Simulation summary

NbW [Cmmm] was studied in RPA@r²SCAN, where its energy relative to the Fd-3m order equals 18.36 meV/atom.